According to r²SCAN, monoclinic GeMoSe3Te [No. 6] has a density of states within about 0.2 eV of the Fermi level of 0.445 states/eV per atom. At the r²SCAN level, rhombohedral SrLa2TiO6 [No. 148] shows a volume of 14.7 Å³ per atom. According to PBEsol, tetragonal Ta2Pt9Ni [No. 123] has a lowest optical phonon at the zone centre (negative if imaginary) of 62.14 cm⁻¹. At the HSE06 level, tetragonal Mg2La2Sb2C [No. 139] shows an elastic constant C33 of 101.1 GPa, an elastic constant C44 of 27.52 GPa, a Poisson's ratio (Hill average) of 0.224, a longitudinal speed of sound in a polycrystal of 4.488 km/s, a transverse speed of sound in a polycrystal of 2.677 km/s and an elastic Debye temperature of 301.4 K. At the r²SCAN level, rhombohedral AgIn2F7 [No. 166] (-0.75% uniaxial strain along [0001]) shows a volume of 13.3 Å³ per atom. According to LMBJ, triclinic SrCaTeO5 [No. 1] (remark: doubtful) has a hole mass (harmonic mean over directions) of 4.610 m_e. According to r²SCAN, trigonal ordered Mg0.375Hg0.625S0.875Se0.125 [No. 156] has a density of 5.679 g/cm³, a mean distance to the nearest neighbour of 2.516 Å, a lattice constant a of 4.149 Å, a lattice constant c of 27.05 Å and a mean distance from the Mg site to its 4 nearest neighbours of 2.483 Å. According to PBEsol, tetragonal Cs2SrCdSb2 [No. 115] has a calculated band gap of 0.68 eV.